Calculated properties

crystal & space group & case & functional & remark & result \\
\hline
gaseous VO(OMe)2 & - & name: dimethoxooxovanadium & ωB97M-V without VV10//ωB97X-D3(BJ) & not checked against measurements & orientationally averaged static electronic polarizability 10.9 Å³ \\
amorphous InGaZnO4 of low density (5.24 g/cm³) & - & O atom (bonded to 3 In and 1 Zn; 3.22 Å from the defect) at an O vacancy holding one H (charge +1; as H on metal; the missing O was bonded to 2 In and 1 Ga; nearest metals Ga at 1.8 Å, In at 2.3 Å, In at 2.4 Å, Ga at 3.3 Å and In at 3.4 Å) & r2SCAN meta-GGA & not checked against measurements; a learned potential made the glass; without the cell's charged background, about 0.2 eV higher per unit of positive charge; with the core hole its sign may differ & initial-state O 1s core-level shift (CLS) from the mean O binding energy in the defect-free film 0.51 eV; initial-state oxygen 1s core-electron binding energy minus that of the same atom without the defect 0.05 eV \\
silicon dioxide & P3$_{1}$21 & α-quartz type, under purely uniaxial tensile stress along [0001] & r2SCAN meta-GGA & past the peak, where the crystal may have given way; past the first instability in r2SCAN & bond distance r_Si–O (bond with the largest elongation, ε$_{tensile}$ = 48.8%) 1.878 Å \\
Mg-Ti co-doped wurtzite AlN with 12.5% Mg and 12.5% Ti on the cation sites & - & stress-free, one Al$_{36}$Mg$_{6}$Ti$_{6}$N$_{48}$ SQS, homogeneous ferroelectric reversal along the path through the layered-hexagonal nonpolar reference & DFT (PBEsol) & not checked against measurements & activation barrier for ferroelectric switching 85.0 meV per formula unit; energy of the polarization-reversed state with respect to the starting state, for a fixed dopant arrangement -3.3 meV per formula unit; switched charge density along c divided by two (P$_{s}$) 124.9 μC/cm² \\
(10$\bar{1}$4) surface of NiCl$_{2}$ with one extra NiCl$_{2}$ unit & - & reaction Ni* + 2 Cl* + NH3(g) → NiCl2(NH3)(g) at the added Ni atom (originally bonded to 4 Cl), 1.44 nm² surface cell & rev-vdW-DF2//r2SCAN+rVV10 & not checked against measurements & energy of the overall reaction per atom removed 0.00 eV \\
iridium & Fm$\bar{3}$m & V_Ir–V_Ir divacancy & DFT (PBEsol) & not checked against measurements & pairing energy for 2 × Ir vacancy (positive means attraction) 0.01 eV \\
amorphous Al2O3 with 7.2 OH per nm² & - & band of the Si-O stretch of O bonded to Al and Si (mixed with the Al-O stretch of O bonded to Al and Si; one mode per cell) at the reacting site after the step O-H* + SiMe3(NMe2) → O-SiMe3* + HNMe2, 1.1 nm² cell & rev-vdW-DF2 & not checked against measurements; one small patch, and a learned potential made the glass; the product may have lower forms & integrated IR absorption intensity per cell, polarised along the surface normal 160 km/mol \\
amorphous Ga2O3 & - & O atom (bonded to 3 Ga; 2.65 Å from the defect) at interstitial H (charge -1; as a hydroxyl; nearest metals Ga at 2.5 Å, Ga at 2.5 Å, Ga at 2.8 Å, Ga at 3.0 Å and Ga at 3.0 Å) & LAK on r2SCAN geometries & such values missed their lab check; a learned potential made the glass; metals trap two of the electrons, and in HSE06 such forms are almost never as stable as charge +1; includes a lasting rearrangement of the glass & C_Q(¹⁷O) 4.25 MHz \\
gaseous IF3 & - & name: iodine trifluoride & B2GP-PLYP-D3(BJ)//ωB97X-D3(BJ) & not checked against measurements & ionisation energy (vertical) 11.21 eV; adiabatic IP 11.10 eV; vertical EA 1.32 eV; adiabatic EA 2.70 eV; first VDE of the corresponding monoanion 3.87 eV \\
CoSi$_{2}$(111) (bare, Si-Co-Si termination) & - & Al atom (in C3H10AlN; bonded to H and N, and to Co and Si of the surface) of reacted AlH3(NMe3) (split into C3H11AlN (on Co and Si) and H (on Co)), adsorbed at an areal density of 0.91/nm² & PBEsol ΔSCF on r2SCAN+rVV10 geometries & its lab check passed, but had no case like this; its calibration, in a metal, may not carry over; other products may be lower & Fermi-referenced Al 2p3/2 XPS binding energy calibrated to a single measured peak 73.26 eV \\
4H-silicon carbide & P6$_{3}$mc & Au$_{Si}$, at a hexagonal (h) Si lattice site, total spin moment 3 μB in the 0 charge state and 2 μB in the -1 charge state & DD-r2SCAN & - & E(0/−1) - E$_{VBM}$ 1.73 eV; E$_{CBM}$ - E(0/−1) 1.78 eV \\
NO adsorbed on Si(100)-(2×1), with one F on each dimer atom & - & coverage 0.85 per nm², intact & r2SCAN+rVV10 & at best metastable, as a reacted form is lower in r2SCAN+rVV10 & E$_{def}$(surface) 0.01 eV; adsorbate contribution to the deformation energy 0.00 eV; interaction term of the adsorption energy, with adsorbate and surface in their deformed geometries -0.31 eV; nonlocal correlation contribution to the adsorption energy (dispersion) -0.14 eV; ΔE$_{ZPE}$ on adsorption 0.03 eV; highest-frequency harmonic mode of the adsorbate 1929 cm^-1 \\
isolated neutral Be–Na atom pair & - & head-on impact, CM-frame energies, lowest electronic state obtained & scalar-relativistic PBE0 & not checked against measurements & distance of closest approach r$_{0}$ at E = 1 eV 1.985 Å; distance of closest approach r$_{0}$ at E = 3 eV 1.637 Å; distance of closest approach r$_{0}$ at E = 10 eV 1.147 Å; distance of closest approach r$_{0}$ at E = 30 eV 0.829 Å; distance of closest approach r$_{0}$ at E = 100 eV 0.583 Å; distance of closest approach r$_{0}$ at E = 300 eV 0.3883 Å \\
amorphous SiOCN containing 11 atomic percent hydrogen (modeled as Si$_{40}$O$_{40}$N$_{18}$C$_{10}$H$_{14}$) & - & reaction Si-N + HF → Si-F + H-N of one molecule with one Si-N bond, for one 1.73 Å Si–N bond chosen for a low-energy transition state, attacked Si bonded to 2 O, 1 N and 1 C, leaving N bonded to 3 Si at 107° and 135° to that bond & r2SCAN+rVV10 & barely checked against measurements; the glass is a bond-switching model; probably about 0.2 eV too low, to judge by coupled cluster on molecules; the highest of 2 saddles; the attacked bond doesn't fully break & barrier height ΔE‡ relative to the infinitely separated molecule and glass 0.02 eV; activation barrier ΔE‡ referenced to the molecule's most stable precursor state at the bond 0.66 eV \\
TiCl$_{4}$* on rutile TiO$_{2}$(110) chlorinated with 2.6 on-top and 2.6 bridging Cl per nm² & - & not dissociated, surface concentration 0.87E14 cm-2 & r2SCAN+rVV10 & - & E$_{def}$(surface) 0.46 eV; adsorbate contribution to the deformation energy 0.87 eV; interaction term of the adsorption energy, with adsorbate and surface in their deformed geometries -1.99 eV; nonlocal correlation contribution to the adsorption energy (dispersion) -0.49 eV; ΔE$_{ZPE}$ on adsorption 0.02 eV; highest-frequency harmonic mode of the adsorbate 485 cm^-1 \\
CH$_{3}$CCHCCH$_{2}$/ScSi(010) (Sc/Si-terminated, axis convention c < a < b) & - & - & optB88-vdW//rev-vdW-DF2 & the same calculation in rev-vdW-DF2 missed its lab check & formation energy referenced to gas-phase CH$_{4}$ and H$_{2}$ 4.73 eV \\
monoclinic hafnia & - & Mo$_{Hf}$, charge -2, spin 1, about C1 symmetry, nucleus: O with 3 Hf at 2.11 to 2.19 Å and 1 Mo at 2.36 Å, 2.36 Å from the atom with the most spin & HSE06 hybrid DFT & this charge is never the stable one & ¹⁷O isotropic hyperfine coupling constant -5.38 MHz; ¹⁷O axial hyperfine parameter b with A∥ = a + 2b 1.03 MHz; ¹⁷O nuclear quadrupole coupling e²Qq/h -0.96 MHz; quadrupole asymmetry parameter 0.15; net spin within the atom's Voronoi cell 0.042 electrons; spin-up minus spin-down s occupation in the atom's PAW sphere 0.001 electrons \\
wurtzite AlN & P63mc & Hg on Al's site, in its lowest form at each charge & r2SCAN meta-GGA & not checked against measurements & lowest diagonal component of the elastic dipole tensor in its principal axes, for charge state +1 and a Fermi level at the valence band edge (positive if it swells the crystal) 8.6 eV; elastic dipole tensor, middle principal component, q = +1, E$_{F}$ at VBM, positive if the defect expands the lattice 15.5 eV; elastic dipole tensor, max. principal value (q = +1, E$_{F}$ at VBM, > 0 for expansion) 19.2 eV \\
polar Pca2₁ ZrO$_{2}$ containing Y on 18.8% of cation sites together with compensating O-site vacancies on 4.69% of O sites & - & zero external stress, random alloy modelled by one Zr$_{26}$Y$_{6}$O$_{61}$ SQS & DFT (PBEsol) & the polar phase is strongly distorted; a more distorted form of the stress-free polar phase is lower & unit-cell parameter a 5.225 Å; unit-cell parameter b 5.115 Å; cell length c 5.150 Å \\
reaction of HF with the yttrium silicate model compound Y(OH)$_{2}$(H$_{2}$O)-OSi(OH)$_{3}$ to break the Y–O bond under aqueous conditions & - & extra explicit waters: 3, etchant: 1 M, path: new group binds to the metal first & ωB97M-V/C-PCM//B3LYP-D4 & this method missed its lab check; includes the metal's uptake of water; the metal may hold too few waters; forms with a further bridge, which can be much lower, were left out & Gibbs free energy of the product complex relative to the separated reactants at 25 °C -119.6 kJ/mol \\
wurtzite AlN with Cr on 4.17% of the cation sites & - & stress-free, one quasi-random Al46Cr2N48 cell, uniform polarization reversal through the layered hexagonal structure & r2SCAN+rVV10 & not checked against measurements & activation barrier for ferroelectric switching 191.3 meV per formula unit; energy of the polarization-reversed state with respect to the starting state, for a fixed dopant arrangement 0.0 meV per formula unit; switched charge density along c divided by two (P$_{s}$) 132.7 μC/cm² \\
Ca$_{2}$Hg & Pnma & crystal structure from r2SCAN, cell edges b, a, c in order of increasing length & LAK + Boltzmann transport with a constant relaxation time & the same calculation in r2SCAN missed its lab check on Hall coefficients for a constant mean free path; so anisotropic that a polycrystal's value can lie far from the mean & 295 K ordinary Hall coeff. (low field, B along a, − for electrons, + for holes) -7.33 ×10⁻¹⁰ m³/C; weak-field ordinary Hall coefficient at 295 K with the magnetic field along the b axis -10.2 ×10⁻¹⁰ m³/C; low-field ordinary Hall coefficient R$_{H}$ at 295 K for B ∥ c -6.17 ×10⁻¹⁰ m³/C; direction-averaged ordinary low-field Hall coefficient R$_{H}$ at 295 K (negative for electrons) -7.91 ×10⁻¹⁰ m³/C \\
electron-impact ion-pair formation from gas-phase CH$_{2}$ClCH$_{2}$Cl giving CH$_{2}$ClCHCl⁺ and H⁻ & - & parent molecule: 1,2-dichloroethane & B2GP-PLYP-D3(BJ)//ωB97X-D3(BJ) & not checked against measurements & thermodynamic threshold (T = 0 K) 11.68 eV \\
[Ru(NH$_{2}$OH)$_{2}$(OH)(H$_{2}$O)$_{3}$]²⁺(aq) & - & octahedral, doublet, ligand bound by 2 amine N, protonated at O on N ×2; ligand, in any protonation state: hydroxylamine & ωB97M-V/SMD//B3LYP-D4 with 12 explicit outer waters & - & total IAO charge on the outer water molecules 0.45 e \\